DFT results

cubic ThPtSn [No. 216] / LDA (remark: doubtful: it includes the strain energy of another functional's geometry) / E<sub>f</sub> -1.06 eV/atom
triclinic AgSiF6 [P-1] / SevenNet-l3i5 (machine-learned potential) / E<sub>f</sub> -2.40 eV/atom
orthorhombic Eu<sub>2</sub>Pt<sub>5</sub>Pd<sub>2</sub>In<sub>16</sub> [No. 65] / PBE+U / E<sub>f</sub> -0.47 eV/atom
rhombohedral AuGaSn<sub>2</sub>O<sub>6</sub> [No. 146] / SevenNet-0 (machine-learned potential) / E<sub>f</sub> -1.23 eV/atom
tetragonal Hf<sub>2</sub>TiO<sub>6</sub> [No. 139] / PBE (remark: doubtful: it includes the strain energy of another functional's geometry) / E<sub>f</sub> -3.12 eV/atom
tetragonal KLiPbN<sub>2</sub> [No. 115] / PBE / E<sub>f</sub> 0.28 eV/atom
TaRuCo2 [P4/mmm] / PBEsol / E<sub>f</sub> -0.23 eV/atom
rhombohedral Sn<sub>4</sub>P<sub>3</sub> [No. 166] / optB88-vdW (remark: doubtful: it includes the strain energy of another functional's geometry) / E<sub>f</sub> -0.04 eV/atom